First-principles data

formula & space group & case & theory & remark & surface energy [J/m2] \\
\hline
(010) Pb3SeTe2 surface & C2/c & film thickness 6.7 Å & LDA & doubtful: it includes the strain energy of another functional's geometry & 0.61 \\
Pd3Se2 & Cmcm & (100) surface, 5.4 Å film & HSE06 & doubtful: it includes the strain energy of another functional's geometry & 0.48 \\